Computed values

Calculations on gaseous ZnMe(StBu) (name: (tert-butanethiolato)(methyl)zinc) with ωB97M-V without VV10//ωB97X-D3(BJ) yield a μ_tot of 1.62 D.
Calculations on gaseous GeH2(NH2Me) with PBE0-D3(BJ) yield a molecular dipole of 4.88 D, an ε_HOMO of -5.59 eV, a computed HOMO-LUMO energy gap of 4.78 eV, a vibrational zero-point energy of 213.1 kJ/mol, an entropy at 298 K and standard pressure of 320 J/(mol K) and a harmonic wavenumber of the strongest infrared band of 1854 cm⁻¹.
Calculations on gaseous IrCp (name: (cyclopentadienyl)iridium) with ωB97M-V without VV10//ωB97X-D3(BJ) yield a μ_tot of 0.77 D.
Calculations on the isolated neutral Zr–Nb diatomic system (lowest-lying state found, taken as positive with the positive pole at Nb) with scalar-relativistic r²SCAN yield an electric dipole moment at an internuclear distance of 0.7 Å of 0.00 D, an electric dipole moment at an internuclear distance of 0.8 Å of -0.11 D, an electric dipole moment at an internuclear distance of 0.9 Å of -0.06 D, an electric dipole moment at an internuclear distance of 1 Å of 0.01 D, an electric dipole moment at an internuclear distance of 1.1 Å of 0.06 D and an electric dipole moment at an internuclear distance of 1.2 Å of 0.08 D.